First-principles data

When a two-dimensional (2D) nanosheet of Fe2SSe (space group P4mm) (N = 2 layers) is calculated with DFT (LDA) (remark: doubtful), the electronic density of states near the Fermi level (within about 0.2 eV) is 0.626 states/eV per atom. When Zr2HfN3 (space group I4/mmm) is calculated with WC, the electronic density of states near the Fermi level (within about 0.2 eV) is 0.317 states/eV per atom. We ran DFT-r2SCAN on the (100) surface plane of Ni2LaP2 (space group I4/mmm) (4.0 Å thick film) and found that its electronic density of states near the Fermi level (within about 0.2 eV) is 0.522 states/eV per atom. We ran revPBE on the (11-20) surface plane of Bi2SnMg (space group R3m) (7.3 Å thick film) and found that its electronic density of states near the Fermi level (within about 0.2 eV) is 0.664 states/eV per atom. We ran optB88-vdW on the (010) surface of Ti2HfCN2 (space group Imm2) (6.5 Å film) and found that its electronic density of states near the Fermi level (within about 0.2 eV) is 0.316 states/eV per atom. When the (101) surface plane of Ni2B (space group I4/mcm) (6.4 Å thick film) is calculated with vdW-DF-cx, the electronic density of states near the Fermi level (within about 0.2 eV) is 0.647 states/eV per atom. We ran DFT-r2SCAN on LaBi3 (space group Pm-3m) and found that its electronic density of states near the Fermi level (within about 0.2 eV) is 0.538 states/eV per atom and its avg. Fermi velocity v_F is 8.418 10⁵ m/s. When the (010) surface plane of Ni2GeSi (space group P21/m) (5.1 Å thick film) is calculated with DFT-PBEsol, the electronic density of states near the Fermi level (within about 0.2 eV) is 0.457 states/eV per atom. We ran DFT-PBEsol on the (110) surface plane of NiCoSi2 (space group Pmm2) (4.3 Å thick film) and found that its electronic density of states near the Fermi level (within about 0.2 eV) is 0.782 states/eV per atom and its maximum local spin moment is 0.000 Bohr magnetons. We ran DFT-PBEsol on the (100) surface plane of InNi2Ti2 (space group P42/mnm) (10.3 Å thick film) and found that its electronic density of states near the Fermi level (within about 0.2 eV) is 1.014 states/eV per atom. We ran DFT-PBE on the (100) surface plane of Ti2SiGe (space group C2/m) (6.5 Å thick film) and found that its electronic density of states near the Fermi level (within about 0.2 eV) is 0.686 states/eV per atom. We ran DFT-PBEsol on the (110) surface plane of CaF2-type NiSi2 (9.5 Å thick film) and found that its electronic density of states near the Fermi level (within about 0.2 eV) is 0.335 states/eV per atom. When the (110) surface plane of AlBAs2 (space group C2/m) (7.0 Å thick film) is calculated with DFT-PBE, the electronic density of states near the Fermi level (within about 0.2 eV) is 0.197 states/eV per atom. We ran DFT (LDA) on 1T-PtSe2 (space group P-3m1) (remark: doubtful: it relaxed to a cell whose proportions differ from the given one's by over 8%) and found that its electronic density of states near the Fermi level (within about 0.2 eV) is 0.274 states/eV per atom and its avg. Fermi velocity v_F is 4.938 10⁵ m/s. When a thin (110)-oriented layer of AgSc (thickness ~10 Å, Zn replacing the outermost Sc atoms) is calculated with r2SCAN+rVV10, the electronic density of states near the Fermi level (within about 0.2 eV) is 0.471 states/eV per atom. We ran DFT-PBE on the (10-11) surface plane of Al3Cu2 (space group R-3m) (7.3 Å thick film) (remark: doubtful) and found that its electronic density of states near the Fermi level (within about 0.2 eV) is 0.259 states/eV per atom. When the (100) surface of WMoSi4 (space group C2/m) (3.9 Å film) is calculated with DFT-PBE, the electronic density of states near the Fermi level (within about 0.2 eV) is 1.131 states/eV per atom. We ran DFT-PBE on a thin (10-10)-oriented layer of Sn2CuAu (thickness ~8 Å, In replacing the outermost Sn atoms) and found that its electronic density of states near the Fermi level (within about 0.2 eV) is 0.360 states/eV per atom. We ran DFT (LDA) on a sheet of CuFeCl4 (space group C2/m) (1 layer) and found that its electronic density of states near the Fermi level (within about 0.2 eV) is 0.572 states/eV per atom, its spin polarisation of the electronic states near the Fermi level is -84.74 % and its maximum local spin moment is 3.571 Bohr magnetons. When the (010) surface plane of Zr2SiGe (space group Pmn21) (14.0 Å thick film) is calculated with optB88-vdW, the electronic density of states near the Fermi level (within about 0.2 eV) is 0.502 states/eV per atom. We ran DFT-r2SCAN on the (010) surface of Ti3CN2 (space group Cmmm) (6.4 Å film) and found that its electronic density of states near the Fermi level (within about 0.2 eV) is 0.272 states/eV per atom. When the (110) surface of RhPtAl2 (space group P4/mmm) (6.6 Å film) is calculated with DFT-PBEsol, the electronic density of states near the Fermi level (within about 0.2 eV) is 0.327 states/eV per atom. We ran WC on the (100) surface plane of SnMnGe (space group P4/nmm) (4.3 Å thick film) (remark: not the ground state) and found that its electronic density of states near the Fermi level (within about 0.2 eV) is 0.610 states/eV per atom, its spin polarisation of the electronic states near the Fermi level is -17.02 % and its maximum local spin moment is 3.785 Bohr magnetons. When the (110) surface of LiCrRu2 (space group Fm-3m) (6.2 Å film) is calculated with DFT (LDA) (remark: doubtful), the electronic density of states near the Fermi level (within about 0.2 eV) is 1.137 states/eV per atom.